{"compound": "double perovskite Ca2LaNbO6", "system": "[001] axis strained uniaxially by +1%", "method": "r2SCAN", "remark": "doubtful", "mh* (harmonic average over directions) [m_e]": 3.331}
{"compound": "RbK2Cu3P2", "space_group": "R-3m", "system": "+0.75% uniaxial strain along [11-20]", "method": "LDA", "remark": "doubtful", "mh* (harmonic average over directions) [m_e]": 0.859}
{"compound": "BiInO3", "space_group": "Pna21, #33", "method": "r2SCAN", "remark": "doubtful", "mh* (harmonic average over directions) [m_e]": 2.542}
{"compound": "Ag2CdS3SiTe", "space_group": "Cm, #8", "system": "under biaxial strain of +2.4% in the (001) plane", "method": "vdW-DF-cx", "mh* (harmonic average over directions) [m_e]": 0.812}
{"compound": "Pb4HgO5", "space_group": "I4/m", "method": "MS-PBEl", "remark": "doubtful", "mh* (harmonic average over directions) [m_e]": 1.490}
{"compound": "calcium ferrite-type CaAl2O4", "space_group": "Pnma", "system": "at 12 GPa", "method": "PBEsol", "mh* (harmonic average over directions) [m_e]": 1.283}
{"compound": "Cu2O2Sr", "space_group": "I41/amd, #141", "system": "biaxially strained by +2% in the (001) plane, cell otherwise fixed", "method": "r2SCAN", "mh* (harmonic average over directions) [m_e]": 0.848, "strain energy [meV per atom]": 4.570, "average of the two in-plane principal stresses (tension taken as positive) [GPa]": 2.724}
{"compound": "AgAuCs2P2Rb2", "space_group": "C2, #5", "system": "+3.6% shear, axes [010] and [100]", "method": "PBEsol", "mh* (harmonic average over directions) [m_e]": 1.787, "strain energy [meV per atom]": 0.422, "shear stress [GPa]": 0.116}
{"compound": "C15H26O3S", "space_group": "P1", "method": "rVV10", "mh* (harmonic average over directions) [m_e]": 4.499}
{"compound": "Mg5PbSSe5", "space_group": "R3, #146", "method": "PBEsol", "mh* (harmonic average over directions) [m_e]": 1.221}
{"compound": "ordered Ga0.625Al0.375Se0.875S0.125", "space_group": "P3m1, #156", "system": "external pressure of 1 GPa", "method": "LDA", "mh* (harmonic average over directions) [m_e]": 0.356}
{"compound": "O12Pb2W2Y2Zn", "space_group": "R-3, #148", "system": "under biaxial strain of +1% in the (0001) plane", "method": "TASK", "mh* (harmonic average over directions) [m_e]": 1.003}
{"compound": "Hf2S5SeTi", "space_group": "P3m1, #156", "method": "r2SCAN+D3(BJ)", "remark": "doubtful: the gap is so narrow that the bands may be inverted", "mh* (harmonic average over directions) [m_e]": 0.315}
{"compound": "Mg6STe5", "space_group": "P3m1, #156", "method": "PBEsol", "mh* (harmonic average over directions) [m_e]": 0.563, "Hill shear modulus [GPa]": 11.66, "Hill Young's modulus EH [GPa]": 31.75, "second-order elastic constant C11 [GPa]": 54.80, "second-order elastic constant C12 [GPa]": 31.31}
{"compound": "Bi2PbS4", "space_group": "Cmcm, #63", "method": "MS-B86bl", "remark": "doubtful", "mh* (harmonic average over directions) [m_e]": 0.659}
{"compound": "CdZnS2", "space_group": "P3m1", "system": "-1% biaxial strain in the (0001) plane", "method": "LDA", "mh* (harmonic average over directions) [m_e]": 0.440, "strain energy [meV per atom]": 1.583, "average of the two in-plane principal stresses (tension taken as positive) [GPa]": -1.194}